Computed values

GW (G₀W₀@PBE) gives ordered Hf0.25Ti0.75O2 [C2/m] ((100)-plane biaxial strain: +3%) a calculated bandgap of 3.2 eV.
HSE06@PBE gives Cd5Pb3Te8 [Cm] a calculated bandgap of 1.5 eV.
PBE gives FeGe2 [Fmmm] (sheared by +3% between the [100] and [001] axes) a net spin moment of 0.0 μ_B/atom.
In experiments on ZrC (Fm-3m) at ambient pressure, the zone-centre TO phonon is 434 cm⁻¹ (zone-centre optical mode, TO and LO not distinguished). PBEsol gives rock-salt ZrC [Fm-3m] (at 20 GPa) (remark: without LO-TO splitting) an ω_max(Γ) of 506 cm⁻¹.